Calculated properties

## Ag2CuSbTe4 (space group I-42m)
PET-OMAD-S (machine-learned potential) results
lowest optical phonon at the zone centre (negative if imaginary): 21.51 cm⁻¹

## NbPt3 (space group P4/mmm)
BEEF-vdW results
lowest optical phonon at the zone centre (negative if imaginary): 73.71 cm⁻¹

## Sc2SiTe (space group R3m)
PBEsol results
lowest optical phonon at the zone centre (negative if imaginary): 132.1 cm⁻¹
resistivity from phonons at 300 K (in the basal plane): 32.85 μΩ cm
resistivity from phonons at 300 K (along c): 27.56 μΩ cm
electron-phonon coupling constant λ: 0.189
electrons' mean free path at 300 K: 11.62 nm

## Zn4Se3Te (space group Pmm2), +3.6% shear strain between [100] and [001]
rVV10 results
lowest optical phonon at the zone centre (negative if imaginary): 43.61 cm⁻¹

## BiLaO6Pt (space group P312)
r2SCAN results
lowest optical phonon at the zone centre (negative if imaginary): 96.11 cm⁻¹
mean electronic relative permittivity: 5.579
long-wavelength refractive index (mean over directions): 2.362
birefringence (extraordinary less ordinary index): -0.434

## InKO2 (space group P63/mmc), +1% isotropic strain within the (11-20) plane
r2SCAN+D4 results
lowest optical phonon at the zone centre (negative if imaginary): 52.49 cm⁻¹
mean electronic relative permittivity: 3.599
long-wavelength refractive index (mean over directions): 1.897

## GePt5 (space group C2/m)
PBEsol results
lowest optical phonon at the zone centre (negative if imaginary): 55.00 cm⁻¹

## B19 WIr (space group Pmma), +1.5% biaxial strain in the (100) plane
r2SCAN results
lowest optical phonon at the zone centre (negative if imaginary): 91.39 cm⁻¹

## La4O8Pd3 (space group I4/mmm)
r2SCAN results
lowest optical phonon at the zone centre (negative if imaginary): 21.05 cm⁻¹

## FeLaSi3 (space group I4mm)
r2SCAN results
lowest optical phonon at the zone centre (negative if imaginary): 145.9 cm⁻¹

## NbO9Sn2Sr3 (space group P-3m1), fixed Ba3NbSn2O9 cell
MACE-MPA-0 (machine-learned potential) results
lowest optical phonon at the zone centre (negative if imaginary): -115.4 cm⁻¹

## chalcopyrite CdGeAs2 (space group I-42d)
PBEsol results
lowest optical phonon at the zone centre (negative if imaginary): 41.36 cm⁻¹

## Cd3AsBr3 (space group Pm)
r2SCAN results
lowest optical phonon at the zone centre (negative if imaginary): 23.96 cm⁻¹

## In2Rh (space group Fm-3m)
LDA results
lowest optical phonon at the zone centre (negative if imaginary): 147.4 cm⁻¹

## Ga2O11Si3Sn (space group P1)
HSE06+D3(BJ) results
lowest optical phonon at the zone centre (negative if imaginary): 62.62 cm⁻¹

## kesterite Cu2ZnGeS4 (space group I-4), +3% biaxial strain in the (100) plane, other dimensions held
PET-OMAD-S+D3(BJ) (machine-learned potential) results
lowest optical phonon at the zone centre (negative if imaginary): 79.39 cm⁻¹

## InLiMgO3 (space group Imm2)
MACE-MPA-0+D3(BJ) (machine-learned potential) results
lowest optical phonon at the zone centre (negative if imaginary): 164.2 cm⁻¹

## BaZrS3 (space group R-3c)
PBEsol results
lowest optical phonon at the zone centre (negative if imaginary): -33.51 cm⁻¹

## Al4ScV2 (space group I4/mmm)
PBEsol results
lowest optical phonon at the zone centre (negative if imaginary): 161.7 cm⁻¹
resistivity from phonons at 300 K (in the basal plane): 23.53 μΩ cm
resistivity from phonons at 300 K (along c): 22.64 μΩ cm
electron-phonon coupling constant λ: 0.240
electrons' mean free path at 300 K: 7.863 nm

## NiPdSi (space group P4/nmm)
PET-OMat-S (machine-learned potential) results
lowest optical phonon at the zone centre (negative if imaginary): 118.5 cm⁻¹

## GaTaTiW (space group F-43m)
PET-MAD-S 1.6 (machine-learned potential) results
lowest optical phonon at the zone centre (negative if imaginary): 137.9 cm⁻¹

## BaGa3Al (space group I4mm)
PBEsol results
lowest optical phonon at the zone centre (negative if imaginary): 63.33 cm⁻¹
resistivity from phonons at 300 K (in the basal plane): 17.97 μΩ cm
resistivity from phonons at 300 K (along c): 35.15 μΩ cm
electron-phonon coupling constant λ: 0.421
electrons' mean free path at 300 K: 8.880 nm

## ordered In0.75Al0.25P (space group I-42m), -2.4% biaxial strain in (100), no Poisson relaxation
r2SCAN results
lowest optical phonon at the zone centre (negative if imaginary): 72.44 cm⁻¹
mean electronic relative permittivity: 8.693
long-wavelength refractive index (mean over directions): 2.948

## MnRuW2 (space group Fm-3m)
PET-OMat-S (machine-learned potential) results
lowest optical phonon at the zone centre (negative if imaginary): 64.72 cm⁻¹